Simulation summary

At the DFT-r2SCAN level, HfNbCoGe2 (space group C2/m) shows a density of states N(E) averaged over approximately EF ± 0.4 eV of 0.516 states/eV per atom.
According to DFT-r2SCAN, V5Cr6MoGe4 (space group C2) has a density of states N(E) averaged over approximately EF ± 0.4 eV of 0.556 states/eV per atom and a mixing enthalpy with respect to R32 Cr3Mo3Ge2 and R32 V3Cr3Ge2 of -1.985 meV atom⁻¹.
At the MS0 level, the neutral B self-interstitial in La2Pd6B (space group P-3m1) (27-atom cell) shows a density of states N(E) averaged over approximately EF ± 0.4 eV of 0.277 states/eV per atom.
According to WC, anti-NiAs-type NbN has a density of states N(E) averaged over approximately EF ± 0.4 eV of 0.219 states/eV per atom.